## non-crystalline ZrO2, reaction Zr-O + H2 → Zr-H + H-O of one molecule with one Zr-O bond, molecular precursor state at one 150° Zr–O–Zr bridge selected for a low transition state, bond to be broken 2.01 Å, 7 O on the attacked Zr, 2 Zr on the leaving O
r2SCAN+rVV10 results
remark: a learned potential made the glass
net atomic charge on the attacked Zr (Bader): 2.67 e
Bader charge of the leaving oxygen: -1.23 e
AIM charge on the attacking hydrogen atom from the reactant molecule: -0.03 e
net Bader charge on the transferring H: 0.00 e